We ran r2SCAN+rVV10 on MoP (101̄1) on top of LaOS (111) and found that its closest atomic contact across the interface is 1.89 Å and its interfacial dipole is 1.39 eV.
When R-3m Al4C3(0001) on Fm-3m AgBr(100) is calculated with r2SCAN+rVV10 with HSE06 band edges, the valence band step from AgBr to Al₄C₃ is 0.11 eV and the conduction band step from AgBr to Al₄C₃ is 0.31 eV.
We ran r2SCAN+rVV10 with HSE06 band edges on SrGeO₃ (111̄) on Sr₃SiO₅ (100) and found that its valence band step from Sr₃SiO₅ to SrGeO₃ is -1.38 eV and its conduction band step from Sr₃SiO₅ to SrGeO₃ is -1.72 eV.
When a Zr₅Ge₃ contact on InGaP₂ (001) is calculated with r2SCAN with HSE06 band edges (remark: this method failed its lab check), the electron barrier height is 0.79 eV and the hole barrier height is 0.95 eV.
When crystalline HfZrC₂ on a-HfO₂ is calculated with r2SCAN with HSE06 band edges (remark: a learned potential made the glass; doubtful), the hole barrier height is 3.353 eV.
We ran r2SCAN with hybrid band edges on an a-Ga₀.₅La₀.₅O₁.₀₉N₀.₂₇/4H-SiC stack (remark: a learned potential made the glass) and found that its valence band discontinuity (barrier for holes) is 1.10 eV.
When a ScPt contact on Si (100) is calculated with r²SCAN, the γ_int is 0.42 J m-2.
We ran r2SCAN+rVV10 on P4mm BaTiO3(110) on F-43m ZnSe(110) and found that its work of separation W_sep is 1.05 J m-2, its closest atomic contact across the interface is 2.01 Å and its interfacial dipole is -1.88 eV.